Simulation summary

| compound | space group | case | method | remark | formation energy [eV per atom] |
|---|---|---|---|---|---|
| Ba2LiAg3In2Ge2 | Pmm2, No. 25 | - | LDA | doubtful: it includes the strain energy of another functional's geometry | -0.32 |
| K2IrO4 | C2/m, No. 12 | - | SevenNet-0 (machine-learned potential) | - | -1.19 |
| LaYO4 | Cm, No. 8 | - | r2SCAN | - | -3.17 |
| ScNi2Zn | P4/mmm | - | MACE-MPA-0 (machine-learned potential) | - | -0.39 |
| MnSbTe | P3m1 | - | HSE06 | doubtful: it includes the strain energy of another functional's geometry | -0.05 |
| Au5Ag4 | I4/mmm, No. 139 | - | PBEsol | - | -0.05 |
| HfTi2Te6 | P-31m, No. 162 | two-dimensional (2D) nanosheet, 1 ML | HSE06+D3(BJ) | doubtful: it includes the strain energy of another functional's geometry | -0.65 |
| ordered InP0.125As0.875 | R3m, No. 160 | - | BEEF-vdW | - | -0.22 |
| Cs2SnBr3ClI2 | Fmm2 | - | PBEsol | - | -1.34 |
| AuBi2Sb | R-3m, No. 166 | - | HSE06 | doubtful: it includes the strain energy of another functional's geometry | 0.05 |
| epsilon1-Cu3Ge | Pmmn | - | PBEsol | - | -0.04 |
| ordered GeSe0.125S0.375Te0.5 | - | two-dimensional (2D) nanosheet | PET-MAD-S 1.6 (machine-learned potential) | doubtful: it relaxed to a cell whose proportions differ from the given one's by over 8% | -0.05 |
| CoSn8 | P-62m, No. 189 | - | PBEsol | - | -0.03 |
| CsMgBr3 (cesium magnesium bromide) | P6_3/mmc, No. 194 | - | HSE06 | - | -1.86 |
| IrPTe | Pca2_1, No. 29 | - | PET-OMAD-S (machine-learned potential) | - | -0.53 |
| ScZr4Cu | P4/mmm, No. 123 | - | PBEsol | - | -0.05 |